Simulation summary

With HSE06, we obtain for tetragonal Co₄CuMnSn₂ (space group P4/mmm) (1 + 1 superlattice) (remark: doubtful: it relaxed to a cell whose proportions differ from the given one's by over 8%) a cell volume per atom of 15 Å³ per atom. With PBEsol, we obtain for cubic AuMgY₂ (space group Fm-3m) a cell volume per atom of 24 Å³ per atom. With r2SCAN, we obtain for Cs5KSbAs (space group P-6m2) (1 + 1 superlattice) a cell volume per atom of 51 Å³ per atom. With PET-MAD-S 1.6 (machine-learned potential), we obtain for CdHgC2N4 (space group R-3m) (1 + 1 superlattice) a cell volume per atom of 14 Å³ per atom. With r2SCAN-L, we obtain for CuCNSe (space group P63mc) a cell volume per atom of 20 Å³ per atom. Calculations on NiGe2 (space group Pnnm) with HSE06 yield a cell volume per atom of 15 Å³ per atom. Calculations on tetragonal Mo₃Ta (space group P4/mmm) with PBEsol yield a cell volume per atom of 16 Å³ per atom. Calculations on Au2Al (space group Pnma) with r2SCAN yield a cell volume per atom of 16 Å³ per atom.